Within DFT (r2SCAN), an In atom (bonded to 6 O; 3.83 Å from the defect) at interstitial H (charge -1; as a hydroxyl; nearest metals In at 2.5 Å, Ga at 2.6 Å, In at 2.8 Å, In at 2.8 Å and Zn at 2.9 Å) in InGaZnO₄ in a low-density amorphous state at 5.53 g/cm³ (remark: not checked against measurements; a learned potential made the glass; it may ionize in a larger cell; metals trap two of the electrons, and in HSE06 such forms are almost never as stable as charge +1; without the cell's charged background, about 0.2 eV higher per unit of positive charge; with the core hole its sign may differ) is found to have an initial-state chemical shift of the In 1s binding energy from its mean in the defect-free film of 0.07 eV and an In 1s binding energy shift without final-state effects, relative to the same atom in the absence of the defect of 0.10 eV.